Simulation summary

low-density SiO2 glass, reaction Si-O + NH3 → Si-NH2 + H-O of one molecule with one Si-O bond, site selected as typical, Si–O distance 1.63 Å, first shell of 4 O for the attacked Si and 2 Si for the leaving O, Si–O–Si = 136° by rev-vdW-DF2 on r²SCAN+rVV10 geometries (remark: barely checked against measurements; the glass is a bond-switching model; probably about 0.2 eV too low, to judge by coupled cluster on molecules) -> energy of the activated complex relative to the free gas and the bare glass 1.59 eV, reaction barrier measured from the molecule's most stable state beside the bond 1.54 eV